DFT results

According to DFT-PBEsol, Mn4Co8SiGe3 (space group Pm-3m, cubic) has a density of 8.722 g/cm³, a mean distance to the nearest neighbour of 2.422 Å, a lattice constant a of 5.630 Å, a mean distance from Si to its 8 nearest neighbours of 2.407 Å and a mean distance from Ge to its 8 nearest neighbours of 2.448 Å.
At the DFT-r2SCAN level, gold on the cadmium site in CdSiP2 chalcopyrite (site fraction 1/10) shows a lattice constant a of 5.689 Å, a lattice constant c of 10.41 Å, a mean distance from the doped site to its 4 nearest neighbours of 2.456 Å and a change in volume per atom of -0.843 %.
At the DFT-PBEsol level, PdSn4 (space group C2/m, monoclinic) shows a density of states within about 0.4 eV of the Fermi level of 0.449 states/eV per atom.
According to HSE03, the (10-10) surface of Ca3CuIn3Si2 (space group P-62m) (12.5 Å film) has a calculated band gap of 0.00 eV.
According to HISS, a (110)-oriented slab of TiRuIrAl (thickness ≈ 11 Å) (remark: doubtful) has a work function of 4.43 eV.
According to DFT-r2SCAN, iodine on the tellurium site in Cd2Zn2S3Te (space group R3m, rhombohedral) (site fraction 1/4) has a lattice constant a of 4.070 Å, a lattice constant c of 41.49 Å, a mean distance from the doped site to its 4 nearest neighbours of 2.983 Å and a change in volume per atom of 1.313 %.
According to MACE-MPA-0 (machine-learned potential), La3Pt3InGaSn (space group Pm) has a bulk modulus of 88 GPa.
At the DFT-r2SCAN level, a neutral silicon vacancy defect in Ca2Ir3Si (space group R-3m, rhombohedral) (cell size N_atoms = 24) shows a density of states within about 0.4 eV of the Fermi level of 0.614 states/eV per atom.
At the DFT-r2SCAN level, the InNiO3 (11-20) surface (space group R3c, rhombohedral) (film thickness 10.4 Å) shows a net magnetic moment of 0.20 μB per atom.
At the DFT-r2SCAN level, the Cr4AuGaC2 (11-20) surface (space group P-6m2, hexagonal) (film thickness 5.7 Å) shows a net magnetic moment of 1.20 μB per atom.
At the DFT-r2SCAN level, gallium on the aluminum site (site 2 of 2) in V12Al3Ge (space group Pmmm, orthorhombic) (site fraction 1/6) shows a lattice constant a of 4.696 Å, a lattice constant b of 4.743 Å, a lattice constant c of 9.727 Å, a mean distance from the doped site to its 12 nearest neighbours of 2.671 Å and a change in volume per atom of -0.206 %.
At the DFT-r2SCAN level, bismuth on the lead site in Rb2CdPb (space group Cmcm, orthorhombic) (site fraction 1/8) shows a lattice constant a of 11.47 Å, a lattice constant b of 8.977 Å, a lattice constant c of 6.667 Å, a mean distance from the doped site to its 2 nearest neighbours of 2.917 Å and a change in volume per atom of -0.441 %.
According to rVV10, Li substituting for Si in orthorhombic SiS2 (space group Ibam) (1 in 12) has a substitution energy of 1.68 eV.
According to DFT-HSE06, the MgSc3Ni2 (110) surface (space group P4/mmm, tetragonal) (film thickness 4.4 Å) has a work function of 3.14 eV.
At the BEEF-vdW level, Ni6CuIn5 (space group P-6m2, hexagonal) shows a density of states within about 0.4 eV of the Fermi level of 0.557 states/eV per atom.
At the r²SCAN+SOC level, a neutral N interstitial in RhPtNiAl3 (space group P4mm) (24-atom cell) shows a density of states within about 0.4 eV of the Fermi level of 0.333 states/eV per atom.
According to PET-OMat-S (machine-learned potential), Mo2W2Cr9 (space group R3m, rhombohedral) has a shear modulus (Hill average) of 66.82 GPa, a Young's modulus (Hill average) of 183.2 GPa, a highest zone-centre vibration of the computed cell of 382.9 cm⁻¹, an energy of mixing from W4Cr9 and Mo4Cr9 in the R-3m structure of 1.525 meV/atom, a Poisson's ratio (Hill average) of 0.370 and a longitudinal speed of sound in a polycrystal of 5.684 km/s.
At the MACE-MPA-0 (machine-learned potential) level, bromine on the selenium site (site 3 of 3) in ordered CdSe0.75Te0.25 (space group R3m, rhombohedral) (site fraction 1/12) shows a substitution energy of 0.08 eV.
At the PBE0 level, InAl7P8 (space group Cm) shows a calculated widest gap near the Fermi level of 2.423 eV and a calculated gap between filled and empty levels of 2.423 eV.
At the DFT-PBEsol level, Ti6PtTe2 (space group P-62m, hexagonal) shows a bulk modulus of 136 GPa.
At the SCAN level, an isolated sheet of Sb2S3 (space group P-1, triclinic) (2L) shows an electron affinity of 3.37 eV.
According to DFT-HSE06, the (11-20) surface of YSc2N (space group R-3m) (8.1 Å film) has a work function of 3.12 eV.
At the MS-B86bl level, a neutral zinc-on-gold antisite defect (14-fold site) in Mg3Sc2Au2Zn (space group P-4m2, tetragonal) (cell size N_atoms = 32) shows a density of states within about 0.4 eV of the Fermi level of 0.454 states/eV per atom.
At the DFT-HSE06 level, a neutral gallium-on-arsenic antisite defect (next to 4 Ga) in Ga4Al4N5As3 (space group Cm, monoclinic) (cell size N_atoms = 32) shows a density of states within about 0.4 eV of the Fermi level of 0.076 states/eV per atom.
According to BEEF-vdW, BaLa3Ag4 (space group P4/mmm) has a density of states within about 0.4 eV of the Fermi level of 1.093 states/eV per atom.
According to PET-OMAD-S (machine-learned potential), the (110) surface of Sr3PbTe4 (space group P4/mmm) (16.4 Å film) has a surface energy of 0.27 J/m².
According to DFT-HSE06, Al8PAs3Sb4 (space group Pm) has a calculated widest gap near the Fermi level of 1.274 eV and a calculated gap between filled and empty levels of 1.274 eV.
According to DFT-r2SCAN, a neutral zinc vacancy defect (site 3 of 3) in ScZn3InO6 (space group R3m, rhombohedral) (cell size N_atoms = 33) (remark: doubtful) has a net spin moment of the cell of 2 μB.
According to DFT-PBEsol, hafnium on the zirconium site (11-fold site) in Zr2Sn (space group P63/mmc, hexagonal) (site fraction 1/24) has a density of states within about 0.4 eV of the Fermi level of 0.645 states/eV per atom.
According to DFT-PBEsol, Na2TaVSe4 (space group P-6m2, hexagonal) has a bulk modulus of 68 GPa.
According to DFT-r2SCAN, Sr2CoTaO6 (space group Fm-3m, cubic) has a calculated widest gap near the Fermi level of 1.701 eV and a calculated gap between filled and empty levels of 1.701 eV.
According to DFT-HSE06, the CaIrCoSi2 (100) surface (space group I-4m2, tetragonal) (film thickness 7.9 Å) has a density of states within about 0.2 eV of the Fermi level of 0.368 states/eV per atom.